{"formula": "Y6SnTe5", "sg": "C2/m, no. 12", "xc": "r2SCAN+rVV10", "Im ε_inter at ħω = 0.5 eV": 14, "Im ε_inter at ħω = 0.75 eV": 4.0, "Im ε_inter at ħω = 1 eV": 1.8, "Im ε_inter at ħω = 1.25 eV": 1.4, "Im ε_inter at ħω = 1.5 eV": 1.8, "Im ε_inter at ħω = 2 eV": 5.1}
{"formula": "La3Pd2Sn4", "sg": "C2/m", "xc": "r²SCAN", "Im ε_inter at ħω = 0.5 eV": 43, "Im ε_inter at ħω = 0.75 eV": 26, "Im ε_inter at ħω = 1 eV": 21, "Im ε_inter at ħω = 1.25 eV": 20, "Im ε_inter at ħω = 1.5 eV": 19, "Im ε_inter at ħω = 2 eV": 18}
{"formula": "Ta3Ir4Al", "sg": "P4/mmm, no. 123", "xc": "r²SCAN", "Im ε_inter at ħω = 0.5 eV": 29, "Im ε_inter at ħω = 0.75 eV": 21, "Im ε_inter at ħω = 1 eV": 15, "Im ε_inter at ħω = 1.25 eV": 7.1, "Im ε_inter at ħω = 1.5 eV": 7.8, "Im ε_inter at ħω = 2 eV": 15}
{"formula": "LaMg2InGa", "sg": "I4mm, no. 107", "xc": "r²SCAN", "Im ε_inter at ħω = 0.5 eV": 60, "Im ε_inter at ħω = 0.75 eV": 49, "Im ε_inter at ħω = 1 eV": 32, "Im ε_inter at ħω = 1.25 eV": 38, "Im ε_inter at ħω = 1.5 eV": 25, "Im ε_inter at ħω = 2 eV": 19}
{"formula": "AgAu5Ge", "sg": "P4/mmm, no. 123", "xc": "r²SCAN", "Im ε_inter at ħω = 0.5 eV": 45, "Im ε_inter at ħω = 0.75 eV": 27, "Im ε_inter at ħω = 1 eV": 22, "Im ε_inter at ħω = 1.25 eV": 19, "Im ε_inter at ħω = 1.5 eV": 18, "Im ε_inter at ħω = 2 eV": 11}
{"formula": "La2NiCu", "sg": "Amm2, no. 38", "xc": "r²SCAN", "Im ε_inter at ħω = 0.5 eV": 68, "Im ε_inter at ħω = 0.75 eV": 45, "Im ε_inter at ħω = 1 eV": 39, "Im ε_inter at ħω = 1.25 eV": 29, "Im ε_inter at ħω = 1.5 eV": 24, "Im ε_inter at ħω = 2 eV": 19}
{"formula": "NiRhSn4", "sg": "P4/mmm, no. 123", "xc": "r²SCAN", "Im ε_inter at ħω = 0.5 eV": 53, "Im ε_inter at ħω = 0.75 eV": 27, "Im ε_inter at ħω = 1 eV": 21, "Im ε_inter at ħω = 1.25 eV": 21, "Im ε_inter at ħω = 1.5 eV": 21, "Im ε_inter at ħω = 2 eV": 24}
{"formula": "La2YNi2", "sg": "Cmmm, no. 65", "xc": "r²SCAN", "Im ε_inter at ħω = 0.5 eV": 62, "Im ε_inter at ħω = 0.75 eV": 53, "Im ε_inter at ħω = 1 eV": 43, "Im ε_inter at ħω = 1.25 eV": 34, "Im ε_inter at ħω = 1.5 eV": 29, "Im ε_inter at ħω = 2 eV": 21}
{"formula": "NiPt3", "sg": "Imm2", "xc": "r²SCAN", "Im ε_inter at ħω = 3 eV": 13, "Im ε_inter at ħω = 5 eV": 5.4}
{"formula": "SrLa4As5", "sg": "Immm, no. 71", "xc": "r2SCAN+rVV10", "Im ε_inter at ħω = 3 eV": 5.8, "Im ε_inter at ħω = 5 eV": 6.9}
{"formula": "La3BiPN", "sg": "P21/m, no. 11", "xc": "r2SCAN+rVV10", "Im ε_inter at ħω = 0.5 eV": 3.1, "Im ε_inter at ħω = 0.75 eV": 2.7, "Im ε_inter at ħω = 1 eV": 3.3, "Im ε_inter at ħω = 1.25 eV": 4.0, "Im ε_inter at ħω = 1.5 eV": 6.4, "Im ε_inter at ħω = 2 eV": 8.1}
{"formula": "HfRuSn", "sg": "P-62m, no. 189", "xc": "r²SCAN", "Im ε_inter at ħω = 3 eV": 20, "Im ε_inter at ħω = 5 eV": 15}
{"formula": "ordered La2BiSb0.5P0.5", "sg": "P2/m, no. 10", "xc": "r2SCAN+rVV10", "Im ε_inter at ħω = 0.5 eV": 7.4, "Im ε_inter at ħω = 0.75 eV": 13, "Im ε_inter at ħω = 1 eV": 12, "Im ε_inter at ħω = 1.25 eV": 12, "Im ε_inter at ħω = 1.5 eV": 11, "Im ε_inter at ħω = 2 eV": 7.4}
{"formula": "Ca2Mg3Rh2", "sg": "C2/m", "xc": "r²SCAN", "Im ε_inter at ħω = 3 eV": 7.8, "Im ε_inter at ħω = 5 eV": 3.1}
{"formula": "La12Ru6In", "sg": "Im-3, no. 204", "xc": "r²SCAN", "Im ε_inter at ħω = 3 eV": 14, "Im ε_inter at ħω = 5 eV": 6.6}
{"formula": "ordered Nb2In0.5Ga0.5B", "sg": "P-6m2, no. 187", "xc": "r²SCAN", "Im ε_inter at ħω = 0.5 eV": 40, "Im ε_inter at ħω = 0.75 eV": 34, "Im ε_inter at ħω = 1 eV": 33, "Im ε_inter at ħω = 1.25 eV": 26, "Im ε_inter at ħω = 1.5 eV": 22, "Im ε_inter at ħω = 2 eV": 16}